Computed values

When interstitial N near the interface of HfO2/SiO2 on Si(001) (model 2) (0.3 Å into the amorphous SiO2 from interface 3, the second interface of SiO2 with HfO2, bonded to 1 Hf + 1 O + 1 Si at charge 0, bonded to 1 O + 2 Si at charge -1) is calculated with HSE06 (remark: one site in one model; shallow levels aren't counted; its depth differs with its charge), the thermodynamically stable charge state across the entire band gap of Si is -1 e.